Calculated properties

Compound, Space group, System, Theory, Remark, Result
gaseous SiEt2Cl2, -, name: dichlorodiethylsilane, B2GP-PLYP-D3(BJ)//ωB97X-D3(BJ), not checked against measurements, IE_v 10.25 eV; adiabatic ionization potential 9.55 eV
Cl in place of one Si atom 0.6 Å below the Co/Si-terminated CoSi(100) surface, -, Cl relaxes off the site, RPBE on rescaled rev-vdW-DF2 geometries, the same calculation in rev-vdW-DF2 missed its lab check on pure metals; the clean slab may be magnetic, "substitution energy ΔE_sub (Cl source: HCl gas minus 0.5 H2, Si sink: solid Si) 1.58 eV"
the transition state for diffusion of O into the Rh(110) surface, -, "1.6 O atoms/nm², between its most stable site on the surface and that up to 2.15 Å deep", rev-vdW-DF2, -, vertical position of O above the clean surface's outermost atoms -1.48 Å; closest oxygen–rhodium contact distance 1.95 Å; Bader charge on O -0.80 e
one Ga interstitial in phosphorus-doped silica glass with one P per eight Si, -, EF = (E_VBM + E_CBM)/2, r2SCAN+rVV10 on r2SCAN geometries, not checked against measurements; the glass is a bond-switching model, minimum-energy charge state q 1 e
an isolated pair of neutral He and Ta atoms, -, lowest electronic state found, scalar-relativistic r2SCAN, -, energy gap between the two lowest electronic configurations found at 2.2 Å 0.07 eV; energy gap between the two lowest electronic configurations found at 2.4 Å 0.13 eV; energy gap between the two lowest electronic configurations found at 2.6 Å 0.13 eV; energy gap between the two lowest electronic configurations found at 2.8 Å 0.08 eV; energy gap between the two lowest electronic configurations found at 3 Å 0.05 eV; energy gap between the two lowest electronic configurations found at 3.25 Å 0.02 eV
the reaction AlH(acac)* → AlH* + acac* on Mo(110), -, acac: acetylacetonate, harmonic transition-state theory on rev-vdW-DF2, this method missed its lab check on barriers; DFT didn't follow the whole path, "log10 of the rate constant of the forward reaction in s⁻¹ at 200 °C 5.4; log10 of the rate constant of the forward reaction in s⁻¹ at 300 °C 6.9; log10 of the rate constant of the forward reaction in s⁻¹ at 400 °C 8.0; log10 of the site-normalized backward rate constant in s⁻¹ at unit coverages, 300 °C 8.2"
surface reaction C2(ad) → 2 C(ad) on the NiSi2(111) slab terminated by Si atoms, -, -, optB88-vdW//rev-vdW-DF2, the same calculation in rev-vdW-DF2 missed its lab check; the surface itself rearranges; a much lower path may exist, "intrinsic activation energy of the surface step, from the adsorbed reactant 2.68 eV"
PH3 adsorbate on a bare α-MoO3(010) slab, -, "molecular adsorption, coverage 0.77 nm⁻²", ωB97M-V//r2SCAN+rVV10, not checked against measurements, "energy of adsorption, negative when adsorption is favorable -0.79 eV"
Si substituting for Al at the Σ5 (310)[001] symmetric tilt grain boundary in L12 Al3Sc, -, 1.89 solute atoms per nm², r2SCAN + Landauer transport, this method missed its lab check on pure metals' clean boundaries; may not be converged, increase in resistance-area product over the clean boundary -0.020 fΩ m²; resistance–area product (RA) 1.77 fΩ m²; 1 − T̄ (T̄ = mean electron transmission probability) 50.5 %; Landauer conductance per unit cross-sectional area 0.2861 ×10¹⁵ S/m²
amorphous InGaZnO4 (cooled at 3 K/ps), -, "O atom (bonded to 1 In, 1 Ga and 1 Zn; to 1 In, 1 Ga and 2 Zn without the defect; 2.96 Å from the defect) at interstitial H (charge -1; as H on metal; nearest metals Zn at 1.7 Å, In at 2.0 Å, Ga at 2.4 Å, Zn at 3.0 Å and Ga at 3.1 Å)", LAK on r2SCAN geometries, such values missed their lab check; a learned potential made the glass; usually not the lowest form at this charge, C_Q(¹⁷O) 3.11 MHz
hydroxylated (101) face of α-cristobalite (SiO2) bearing 4.9 Q³ silanols per nm², -, "etch step (*O)3SiF + CF4(g) → (*O)2SiF2 + *OCF3 (CF4 breaking the Si-O back bond), simulation cell of 1.63 nm²", r2SCAN+rVV10, -, "ΔE_ZPE, adsorbed reactant to TS -0.03 eV; ZPE correction to ETS (referenced to the separated reactants) -0.01 eV; change in zero-point energy upon adsorption, before reaction 0.02 eV; ΔZPE_rxn (separated reactants → product) 0.03 eV"
gaseous MoOBr2, -, name: dibromooxomolybdenum, ωB97M-V//ωB97X-D3(BJ), -, spin multiplicity of the ground state 3
a-In–Ga–Zn–O with cation ratio In:Ga:Zn = 3:1:2, -, "In atom (neighbours O at 2.12, 2.14, 2.17, 2.19, 2.25 and 2.36 Å; nearest metal Zn at 3.02 Å; 3.52 Å from the defect) at interstitial H (charge 0; as H on metal; nearest metals Zn at 1.7 Å, Zn at 1.9 Å, In at 2.7 Å, Ga at 3.1 Å and In at 3.3 Å)", LAK on r2SCAN geometries, a learned potential made the glass; the structure isn't a minimum in HSE06; this form is never the stable one in HSE06, atomic s spin population ρs in the PAW sphere -0.001 electrons; on-site p spin magnetisation within the PAW radius -0.001 electrons; d-projected spin population within the atomic PAW sphere 0.000 electrons
gaseous CHF2CH2, -, "name: 2,2-difluoroethyl radical", binary-encounter-Bethe (BEB) theory on Hartree-Fock orbitals with an ωB97M-V threshold, -, total electron-impact ionization cross section at the peak 6.10 Å²
amorphous Si3N4 with 4.3×10¹⁴ cm⁻² NH2 and 4.3×10¹⁴ cm⁻² NH, -, "reaction [C7H5O2]* + HfCl4 → Cl* + [C7H5O2]HfCl3 at a full inhibitor layer of benzoic acid (bound by PhCOOH + NH2* → C7H5O2* + NH3; 4.3 per nm²), A = 1.16 nm² per cell", r2SCAN+rVV10, one patch of a glass that a learned potential made; the slab has a lower form, Bader partial charge on the reacting Si atom in the transition-state structure 3.09 e; Bader partial charge on the reacting O atom in the transition-state structure -1.32 e; Bader partial charge on the reacting Hf atom in the transition-state structure 2.48 e; Bader partial charge on the reacting Cl atom in the transition-state structure -0.71 e
diamond (carbon), -, "Mo(C) center, defect charge -1, spin moment 1 μB, 1×10²⁰ defects per cm³, 300 K, BTE-RTA, phonon-electron scattering not included", HSE06 (partly with r2SCAN force constants) + T-matrix and Boltzmann transport, "the same calculation in r2SCAN missed its lab check on dopants that give free carriers; leaves out scattering by the defect's spin or reorientation; rough, as its electronic state depends on the k-points; the force constants are rough", phonon frequency at 50% thermal conductivity accumulation 10 THz; phonon mean free path (MFP) at which cumulative κ reaches 50% of the total 180 nm
perovskite BaTiO3:Zr (6 Zr_Ti per 8 f.u.), -, "one quasi-random cell, stress-free, space group Cmc21, pseudocubic axes a ≤ b ≤ c, single domain at 0 K and fixed strain", LDA, "not checked against measurements; the cell is polar, so this may be a frozen ferroelectric's response", differential permittivity along b averaged over fields from −1 to +1 MV/cm 82.1; b-axis polarization induced by an electric field of 1 MV/cm 7.18 μC/cm²; stored energy density ∫E dP from 0 to 1 MV/cm along b 3.40 J/cm³
a-In–Ga–Zn–O with cation ratio In:Ga:Zn = 4:2:3, -, "O atom (bonded to 2 In and 2 Zn; 2.76 Å from the defect) at interstitial H (charge -1; as H on metal; nearest metals In at 1.8 Å, Zn at 2.3 Å, In at 2.8 Å, Zn at 3.0 Å and Zn at 3.1 Å)", HSE06 on r2SCAN geometries, such values missed their lab check; a learned potential made the glass; usually not the lowest form at this charge, C_Q(¹⁷O) 2.63 MHz
GaP (gallium(III) phosphide), -, "P(Ga) center, lowest-energy structure taken separately for each charge", r²SCAN, not checked against measurements, "double donor level (2+/+) above Ev 0.76 eV; pressure dependence of the (+2/+1) level above EV, d(ET − EV)/dP 13 meV/GPa; ∂(E_CBM − ε(+2/+1))/∂P -32 meV/GPa"
CH3OH* → CH2OH* + H* on Co/Si-terminated CoSi2(110), -, -, RPBE//rev-vdW-DF2, not checked against measurements, "energy change of the surface reaction, each species adsorbed on its own 0.32 eV"
the gas-phase reaction MoF(OH)4 → MoF(OH)3 + OH, -, -, r2SCAN-D4//PBE0-D3(BJ), not checked against measurements, BDE_298 357.7 kJ/mol
amorphous In-Ga-Zn oxide (In:Ga:Zn = 1:3:2), -, "O atom (bonded to 2 Ga and 1 Zn; 3.71 Å from the defect) at interstitial H (charge +1; as a hydroxyl; nearest metals Ga at 2.4 Å, In at 2.7 Å, In at 2.7 Å, Ga at 3.0 Å and Zn at 3.3 Å)", r²SCAN, such values missed their lab check; a learned potential made the glass, C_Q(¹⁷O) 5.50 MHz; electric field gradient asymmetry parameter 0.44
2H-molybdenum(IV) sulfide, "P6_3/mmc, hexagonal", "Mn(Mo) center, each chemical potential set to the energy per atom of the pure element", rev-vdW-DF2 with HSE06 band edges, not checked against measurements, defect formation energy E^f for a mid-gap Fermi level 1.76 eV; preferred defect charge q with the electron chemical potential at mid-gap 0.00 e
single Bi atom on freestanding 1H-MoSe2 monolayer with one Se vacancy in the top Se layer, -, activated state for permeation through the membrane, r2SCAN+rVV10, the saddle is unconfirmed, distortion energy of the sheet 6.26 eV